Computed values

| Crystal | System | Theory | Surface formation energy [J/m^2] |
|---|---|---|---|
| wurtzite mercury selenide | (11-20) slab, slab thickness = 4.4 Å | PBE | 0.07 |